Simulation summary

According to transition-state theory on rev-vdW-DF2//r²SCAN+rVV10, the etch step (*Si)2(*SiH)SiF + HCl(g) → (*Si)2SiClF + *SiH2 (HCl breaking the Si-Si dimer bond) on H-terminated Si(100)-(2×1), one H per dimer atom (1.18 nm^2 surface supercell) (remark: r2SCAN+rVV10 missed its lab check on barriers) has a log10 of the reaction rate per free site (s⁻¹) from the gas at 1 Torr and 25 °C of -14.1, a log10 of the reaction rate per free site (s⁻¹) from the gas at 1 Torr and 250 °C of -6.7, a log10 of the reaction rate per free site (s⁻¹) from the gas at 1 Torr and 600 °C of -2.7, a log10 of the unimolecular rate constant in s⁻¹ at 25 °C, adsorbed state to transition state of -7.9 and a log10 of the unimolecular rate constant in s⁻¹ at 250 °C, adsorbed state to transition state of 0.7.

At the transition-state theory on rev-vdW-DF2//r²SCAN+rVV10 level, the reaction O-SiPh(OMe)2* + H2O → O-SiPh(OH)(OMe)* + MeOH (co-reactant's ligand exchange; following O-H* + SiPh(OMe)3 → O-SiPh(OMe)2* + MeOH; the grafted Si is bonded to one O of the surface) on α-cristobalite SiO2(101) with 4.9 single silanols per nm² (1.63 nm² cell) (remark: r2SCAN+rVV10 missed its lab check on barriers; a higher saddle may lie on the way) shows a log10 of the reaction rate per free site in s⁻¹ from the gas at 1 Torr and 100 °C of -5.5, a log10 of the reaction rate per free site in s⁻¹ from the gas at 1 Torr and 200 °C of -4.3, a log10 of the reaction rate per free site in s⁻¹ from the gas at 1 Torr and 300 °C of -3.5, a log10 of the reaction rate per free site in s⁻¹ from the gas at 1 Torr and 400 °C of -2.9, a log10 of the rate coefficient in s⁻¹ for crossing the barrier out of the adsorbed state at 100 °C of -3.5 and a log10 of the rate coefficient in s⁻¹ for crossing the barrier out of the adsorbed state at 200 °C of -0.5.

At the transition-state theory on r²SCAN+rVV10 level, the reaction AsH3(g) → AsH2* + H* (dissociative adsorption) at the two atoms of one dimer (bare Ge and bare Ge) on clean 2×1-reconstructed Si(001) with two top layers of Ge (periodic surface cell, 2.36 nm²) (remark: this method missed its lab check on barriers) shows a log10 of the reaction rate per free site in s⁻¹ from the gas at 1 Torr and 400 °C of 2.5, a log10 of the reaction rate per free site in s⁻¹ from the gas at 1 Torr and 600 °C of 2.5, a log10 of the reaction rate per free site in s⁻¹ from the gas at 1 Torr and 800 °C of 2.6, a log10 of the reaction rate per free site in s⁻¹ from the gas at 1 Torr and 1000 °C of 2.7, a log10 of the rate coefficient in s⁻¹ for crossing the barrier out of the adsorbed state at 400 °C of 7.0 and a log10 of the rate coefficient in s⁻¹ for crossing the barrier out of the adsorbed state at 600 °C of 8.2.